Formula  Space group  System  Theory  Remark  Result  experimental value
Nb3ReSe8  Cm  -  vdW-DF-cx  doubtful: it includes the strain energy of another functional's geometry  formation energy from the elements -0.76 eV atom⁻¹  -
Al$_2$Ga$_3$In$_3$P$_8$  P$\bar{4}$, #81  neutral P$_{Ga}$ (site 2 of 2), supercell of 32 atoms  DFT (r2SCAN)  -  calculated gap between the highest occupied and lowest unoccupied levels 0.000 eV  -
Ni$_3$Mo  P6$_3$/mmc, #194  neutral V$_{Mo}$, supercell of 24 atoms, under nickel-rich conditions  hybrid DFT (HSE06)  doubtful: it includes the strain energy of another functional's geometry  defect formation enthalpy ΔH$_f$ 1.29 eV  -
ordered Ga$_{0.5}$Al$_{0.5}$Sb  C222, #21  -  r²SCAN+D3(BJ)-ATM  -  electronic density of states near the Fermi level (within about 0.4 eV) 0.330 states/eV per atom  -
chalcopyrite copper gallium selenide  I$\bar{4}$2d, #122  Ti$_{Ga}$, 1 out of 8  DD-PBE0  -  calculated max. energy gap near E$_F$ 0.862 eV; calculated gap between the highest occupied and lowest unoccupied levels 0.862 eV; total spin moment m$_s$ of the cell 0.999 Bohr magnetons; maximum local spin moment 0.844 Bohr magnetons  undoped CuGaSe2 (I-42d): band gap 1.68 eV (bulk)
Zn$_2$MgSSe$_2$  Imm2, #44  -  HSE12  -  calculated band gap 3.18 eV  -
Rh$_5$Y$_4$Ca  P4/mmm, #123  (110) slab, 4.8-Å-thick slab  HSE12s  doubtful: it includes the strain energy of another functional's geometry  surface energy 1.19 J m-2  -
Ni$_6$AuPd$_5$Co$_2$  C2, #5  -  hybrid DFT (HSE06)  doubtful: the cells may be in different spin or electronic states, so their differences needn't come from the stated change  electronic density of states near the Fermi level (within about 0.4 eV) 0.266 states/eV per atom; spin polarisation in the vicinity of the Fermi level -18.15 %  -